Calculated properties

| Crystal | Symmetry | Theory | Remark | Magnetic moment per atom [Bohr magnetons per atom] |
|---|---|---|---|---|
| Cu6GeAs | Fm-3m | DFT-LDA | - | 0.00 |
| V2Na5KO2S6 | Pna21 | DFT (PBEsol) | - | 0.00 |
| CdMn5Al4As4Se6 | Pm | r2SCAN meta-GGA | - | 0.00 |
| ScCo6Cu7O14 | R-3 | r²SCAN+U | - | 0.00 |
| Ba2PbInTi2Nb2O12 | P-4m2 | r2SCAN meta-GGA | - | 0.00 |
| Ag2GeTe3 | Cmc21 | r²SCANh | - | 0.00 |
| Ti8Fe4GdCa2NaO24 | Pmm2 | r²SCAN+U | the magnetic order is undecided | 0.57 |
| AgRh3RuP12 | R-3 | r²SCAN+rVV10 | - | 0.00 |
| Lu5Ir3 | P63/mcm | r2SCAN meta-GGA | - | 0.00 |
| Sr2Pt2Au | Immm | r2SCAN meta-GGA | - | 0.00 |
| NiTi3N | Cmcm | r2SCAN meta-GGA | - | 0.00 |
| MoTiH2S2 | Pmc21 | r²SCAN+rVV10 | - | 0.00 |